r²SCAN predicts that β-FeB has a longitudinal speed of sound in a polycrystal of 8.051 km/s, a transverse speed of sound in a polycrystal of 4.843 km/s and an elastic Debye temperature of 792.5 K.
revPBE0 predicts that Ga1 Li2 Sc1 Se2 Te2 in No. 1 has a calculated band gap of 2.6 eV.
SevenNet-l3i5 (machine-learned potential) gives HgZn5Te6 in P3m1 a lowest optical phonon at the zone centre (negative if imaginary) of 19.47 cm⁻¹.
r²SCAN predicts that Na3TaF8 in C2/c (+1% biaxial strain in the (100) plane) (remark: doubtful) has a hole mass (harmonic mean over directions) of 9.330 m_e.
N12 gives In3 N6 Sc2 Y1 in No. 156 (remark: doubtful) a hole mass (harmonic mean over directions) of 0.462 m_e.
PET-OMat-S (machine-learned potential) gives Ag2 Cu1 In1 S4 in No. 121 ((001)-plane biaxial strain: +0.8%) a volume of 23 Å³ per atom.
PET-MAD-S 1.6 (machine-learned potential) gives As1 Mo1 P1 in No. 29 ((001)-plane biaxial strain: +1%) an energy relative to the unstrained cell of 3.254 meV/atom and a mean in-plane stress, positive in tension of 3.079 GPa.
r²SCAN-L gives Hf1 La6 Sc2 in No. 12 (C2/m atomic arrangement with 67% mixed pairs) (remark: doubtful: it includes the strain energy of another functional's geometry) a formation energy of 0.1 eV per atom.
HSE06 gives modified spinel Zn2SiO4 ((100)-plane biaxial strain: -3.6%) a calculated smallest direct gap of 4.667 eV. Measurements on unstrained Zn2SiO4 (willemite, R-3) find a band gap of 5.4 eV.
PBEsol predicts that WCoNiCu in Pmmm has a transverse speed of sound in a polycrystal of 1.893 km/s and an elastic Debye temperature of 280.7 K.
PBEsol predicts that Hf4Fe3Co in Pmmm has a net magnetic moment of 0.1 μB per atom.
r²SCAN gives ordered Ta0.25Nb0.75P in No. 8 a lattice constant a of 11.92 Å, a lattice constant b of 3.330 Å, a lattice constant c of 6.672 Å, a density of 7.622 g/cm³, a mean distance to the nearest neighbour of 2.535 Å and a β of the conventional cell of 106.3 °.